crystal	case	method	remark	spin moment of the ferromagnetic slab after coating minus that before [μB per molecule]
bare Ni(111)	ordered monolayer of the thiol C11H25NS (R-SH → RS* + ½ H2, R = 11-aminoundecyl), 3.85 molecules per nm², 1 per cell	rev-vdW-DF2	not checked against measurements; uncertain by about 0.2 μB	-0.3